Simulation summary

| compound | symmetry | case | functional | result |
|---|---|---|---|---|
| Cs3SO4F | P-43m, #215 | - | vdW-DF3-opt2 | lowest optical phonon at the zone centre (negative if imaginary) -37.23 cm⁻¹ |
| HgZnS2 | P3m1, #156 | using the ZnHgSe2 cell parameters | r²SCAN | lowest optical phonon at the zone centre (negative if imaginary) 26.08 cm⁻¹ |
| TiYN2 | R-3m, #166 | - | PBEsol | lowest optical phonon at the zone centre (negative if imaginary) 174.3 cm⁻¹; resistivity from phonons at 300 K (in the basal plane) 19.30 μΩ cm; resistivity from phonons at 300 K (along c) 14.34 μΩ cm; electron-phonon coupling constant λ 0.465; electrons' mean free path at 300 K 6.608 nm |
| Ti3HfN2 | Imma, #74 | - | PBEsol | lowest optical phonon at the zone centre (negative if imaginary) 57.32 cm⁻¹ |
| KLuTe2 | R-3m | - | PBEsol | lowest optical phonon at the zone centre (negative if imaginary) 86.95 cm⁻¹; mean electronic relative permittivity 7.014; long-wavelength refractive index (mean over directions) 2.648; birefringence (extraordinary less ordinary index) -0.499 |
| Cu7Ag | Fm-3m, #225 | - | PBEsol | lowest optical phonon at the zone centre (negative if imaginary) 94.08 cm⁻¹; electron-phonon coupling constant λ 0.137; electrons' mean free path at 300 K 34.97 nm |
| Al3Rh2Ti | P4/mmm, #123 | +1.5% (001) biaxial strain | PET-OMat-S (machine-learned potential) | lowest optical phonon at the zone centre (negative if imaginary) 104.8 cm⁻¹ |
| CuAuLa2 | Pm, #6 | - | PBEsol | lowest optical phonon at the zone centre (negative if imaginary) 63.93 cm⁻¹; electron-phonon coupling constant λ 0.718; electrons' mean free path at 300 K 3.257 nm |